With r2SCAN meta-GGA, we obtain for Cl-doped Σ3 (112)[1-10] symmetric tilt grain boundary of fcc Cu (solute in its most stable interstitial site, area per solute 0.63 nm²) (remark: this method missed its lab check) a segregation energy from a substitutional site in bulk Cu (negative if bound) of 0.03 eV.